First-principles data

compound	symmetry	system	method	result
Mo5W3	Im-3m	-	HSE06	electronic density of states near the Fermi level (within about 0.2 eV) 0.411 states/eV per atom
RuGaGe	F-43m	-	HISS	electronic density of states near the Fermi level (within about 0.2 eV) 0.463 states/eV per atom; avg. Fermi velocity v_F 8.625 10⁵ m/s
CrNTi2	R-3m	-	r2SCAN	electronic density of states near the Fermi level (within about 0.2 eV) 0.732 states/eV per atom; avg. Fermi velocity v_F 2.801 10⁵ m/s; spin polarization ratio near the Fermi energy -12.45 %; largest single-site spin moment (m_max) 2.714 Bohr magnetons
CuMoNb2Ru4	P4/mmm	at the lattice parameters of Nb2MoRu4Ag	PBEsol	electronic density of states near the Fermi level (within about 0.2 eV) 0.855 states/eV per atom
C3MoNbTa2	R3m	-	LDA (VWN)	electronic density of states near the Fermi level (within about 0.2 eV) 0.448 states/eV per atom
Co3GePtSi3	R3	at the lattice parameters of Co3NiGeSi3	r2SCAN	electronic density of states near the Fermi level (within about 0.2 eV) 0.408 states/eV per atom
Au2Ag2SnSb	I4mm	-	PBEsol	electronic density of states near the Fermi level (within about 0.2 eV) 0.357 states/eV per atom; Voigt–Reuss–Hill shear modulus 24.49 GPa; Young's modulus E in the Hill approximation 68.04 GPa; C11 126.2 GPa; C12 87.91 GPa; C13 92.16 GPa
AgCu5	F-43m	-	LDA	electronic density of states near the Fermi level (within about 0.2 eV) 0.309 states/eV per atom